{"formula": "lanthanum platinum arsenide LaPtAs", "sg": "I4_1md", "xc": "r2SCAN+rVV10", "D_calc [g/cm^3]": 10.08, "E_compound − E_competing phases [meV per atom]": 28, "cohesive energy (E_coh) [eV per atom]": 5.91, "total density of states (TDOS) at EF [per eV per atom]": 0.42}
{"formula": "Cs2MoF6", "sg": "P-3m1", "xc": "PBE", "D_calc [g/cm^3]": 4.28, "E_compound − E_competing phases [meV per atom]": -43, "cohesive energy (E_coh) [eV per atom]": 4.35}
{"formula": "PbCo(SeO3)2", "sg": "P2_1", "xc": "r2SCAN+U", "D_calc [g/cm^3]": 6.17, "measured": "PbCo(SeO3)2 (α, orthorhombic): density 6.205 g/cm³ (single crystal, calculated from X-ray cell)"}
{"formula": "aluminum thorium fluoride AlThF7", "sg": "P2_1", "xc": "r2SCAN", "D_calc [g/cm^3]": 5.16, "E_compound − E_competing phases [meV per atom]": 7, "cohesive energy (E_coh) [eV per atom]": 5.92}
{"formula": "Zr3Rh", "sg": "I-42m", "xc": "r2SCAN", "D_calc [g/cm^3]": 7.57, "E_compound − E_competing phases [meV per atom]": 2, "cohesive energy (E_coh) [eV per atom]": 6.07, "total density of states (TDOS) at EF [per eV per atom]": 1.14, "measured": "Zr3Rh (amorphous): density 7.5 g/cm³ (melt-spun metallic glass, nominal composition)"}
{"formula": "sodium silver zinc fluoride Na2AgZnF6", "sg": "P2_1/c", "xc": "r2SCAN", "D_calc [g/cm^3]": 4.34, "E_compound − E_competing phases [meV per atom]": 16, "cohesive energy (E_coh) [eV per atom]": 3.54}
{"formula": "monoclinic sodium hexafluorovanadate(III)", "xc": "r2SCAN+U", "D_calc [g/cm^3]": 3.15, "E_compound − E_competing phases [meV per atom]": -21, "measured": "density 3.09 g/cm³ (cryolite, powder)"}
{"formula": "CsMnCl3 (cesium manganese chloride)", "sg": "Pm-3m", "xc": "r2SCAN+U+rVV10", "D_calc [g/cm^3]": 3.70, "E_compound − E_competing phases [meV per atom]": -18, "measured": "CsMnCl3 (CsMnCl3 I (rhombohedral, 9-layer), R-3m): density 3.49 g/cm³ (X-ray density)"}